crystal	system	functional	remark	result
reaction chd* → cyclo[CH2CHCHCHCHCH]* + H* on Rh(111) precovered with 11.9 H per nm²	1.01 nm² cell, chd: 1,3-cyclohexadiene	RPBE//rev-vdW-DF2	-	activation barrier relative to the adsorbed reactant 0.61 eV
Ru(dmbd)(CO)3* → Ru(CO)3* + dmbd* step on a ruthenium(0001) surface precovered with 7.5 NH per nm²	1.59 nm² cell, dmbd: 2,3-dimethylbutadiene	optB88-vdW//rev-vdW-DF2	the same calculation in rev-vdW-DF2 missed its lab check on clean surfaces' barriers; a ligand is bound by another atom than usual; the layer has a lower arrangement that the search missed; a lower path may have been missed; only an estimate, as no saddle converged	activation barrier relative to the adsorbed reactant 1.09 eV
step c-[CH2CH2CH2CHCHCH](ad) → chd(ad) + H(ad) on the (111) facet of Pt	chd: 1,3-cyclohexadiene	optB88-vdW//rev-vdW-DF2	the same calculation in rev-vdW-DF2 missed its lab check	activation barrier relative to the adsorbed reactant 0.93 eV
CH3C(CH)O_ads → CH3CCH_ads + O_ads on aluminum-terminated NiAl(100)	-	optB88-vdW//rev-vdW-DF2	the same calculation in rev-vdW-DF2 missed its lab check; the surface itself rearranges	activation barrier relative to the adsorbed reactant 0.42 eV
reaction Ir(MeCp)(chd)* → Ir(MeCp)* + chd* on Ir(211) precovered with 7.7 O per nm²	1.82 nm² cell, chd: 1,3-cyclohexadiene	rev-vdW-DF2	this method missed its lab check on clean surfaces' barriers; an adsorbate's ring lies on the surface, and has nearly left its metal; an adsorbed state may be short-lived; the barrier may be far too high, as the path may not begin at the reactant's lowest pose; DFT didn't follow the whole path	activation barrier relative to the adsorbed reactant 0.97 eV
Al(C2H5)2Cl* → Al(C2H5)2* + Cl* step on Al-terminated D0₂₃-ZrAl3(110)	-	optB88-vdW//rev-vdW-DF2	the same calculation in rev-vdW-DF2 missed its lab check; a reactant or product has no intact minimum	activation barrier relative to the adsorbed reactant 0.14 eV; transition-state level on the energy profile, with the gas-phase reactant as zero -1.48 eV
the reaction Al(acac)(CH3)2* → Al(CH3)2* + acac* on Al/Cu-terminated η2-CuAl(001) (axes b < c < a)	acac: acetylacetonate	rev-vdW-DF2	this method missed its lab check; only an estimate, as no saddle converged	activation barrier relative to the adsorbed reactant 1.37 eV; transition-state level on the energy profile, with the gas-phase reactant as zero -0.84 eV
bond cleavage in (CH3)3CNH2* to yield (CH3)3CNH* and H* on Mo(110) with an acetylacetonate adlayer of 2.3 ligands nm⁻²	1.75 nm² cell, acac: acetylacetonate	r²SCAN+rVV10//rev-vdW-DF2	the same calculation in rev-vdW-DF2 missed its lab check on clean surfaces' barriers; the layer has a lower arrangement that the search missed; the barrier may be too high, as the path starts above the reactants' lowest state	activation barrier relative to the adsorbed reactant 1.07 eV